First-principles data

DFT-r2SCAN gives Co3TlInO8 (Cm) a net magnetic moment of 0.08 μB per atom. rVV10 gives a sheet of NiRe2O8 (P-3m1) (1 layer) a net magnetic moment of 0.18 μB per atom. DFT-PBEsol gives F6KU (R-3, #148) a net magnetic moment of 0.12 μB per atom. DFT-PBEsol gives IrNi5 (C2/m, #12) a net magnetic moment of 0.50 μB per atom. DFT-r2SCAN gives a (101)-oriented film of Ta5W4Zn (about 13 Å thick ({510} on the underlying cubic axes), with V for the outermost Ta) a net magnetic moment of 0.13 μB per atom. LDA (VWN) predicts that the Cu2EuSi2(1 0 0) surface (I4/mmm, #139) (4.0 Å film) has a net magnetic moment of 1.40 μB per atom. DFT-r2SCAN gives the F6RuTl(11-20) surface (R-3m, #166) (3.9 Å film) a net magnetic moment of 0.38 μB per atom. DFT-HSE06 gives Ca4FeO5 (I4/m, #87) a net magnetic moment of 0.40 μB per atom. DFT-HSE06 predicts that the MnNi5Zn6(0 0 1) surface (Immm, #71) (11.3 Å film) has a net magnetic moment of 0.32 μB per atom. TASK gives the Cl6Cs2Os(1 1 0) surface (Fm-3m, #225) (10.8 Å film) a net magnetic moment of 0.22 μB per atom. DFT-r2SCAN predicts that Co5Mg2Ru3Zr6 (Pm, #6) has a net magnetic moment of 0.16 μB per atom. DFT-r2SCAN predicts that the GaRhTiV(1 1 0) surface (F-43m, #216) (8.6 Å film) has a net magnetic moment of 0.75 μB per atom. r2SCAN+rVV10 predicts that the Pt3Ti2Zn(1 0 0) surface (C2/m, #12) (12.3 Å film) has a net magnetic moment of 0.10 μB per atom. HISS predicts that a sheet of MoTlOI4 (C2) (1 layer) (remark: not the ground state) has a net magnetic moment of 0.14 μB per atom. DFT-r2SCAN predicts that FeIr2 (C2/m, #12) (remark: not the ground state) has a net magnetic moment of 1.11 μB per atom. DFT-r2SCAN predicts that a two-dimensional crystal of MnPt2Se6 (C2/m, #12) (1 layer) has a net magnetic moment of 0.33 μB per atom. DFT-r2SCAN gives the Co3Ni2Pt3(1 0 0) surface (Immm, #71) (5.4 Å film) a net magnetic moment of 1.12 μB per atom. WC gives HoMgSn (I4/mmm, #139) a net magnetic moment of 1.22 μB per atom. r2SCAN+rVV10 gives Pt3VZn5 (Imm2, #44) a net magnetic moment of 0.24 μB per atom. DFT-PBEsol gives the CoGeNiZn(1 1 0) surface (F-43m, #216) (6.0 Å film) (remark: doubtful) a net magnetic moment of 0.01 μB per atom. HISS gives a (010)-oriented film of CaGa2Pt (about 10 Å thick, with Eu for the outermost Ca) a net magnetic moment of 0.92 μB per atom. DFT-PBEsol predicts that B4DyMo (Pbam, #55) has a net magnetic moment of 0.82 μB per atom. HSEsol gives the Ni3V2(1 0 0) surface (Cmcm, #63) (19.0 Å film) a net magnetic moment of 0.81 μB per atom. PBEsol+SOC predicts that Cl5CsNiRb (Imm2, #44) has a net magnetic moment of 0.12 μB per atom.